Computed values

Crystal; Symmetry; Functional; Mean atomic volume [A^3/atom]
Pd4Mg3Al; No. 139; DFT-r2SCAN; 15
Mg2Cu6C; No. 225; HSE12; 13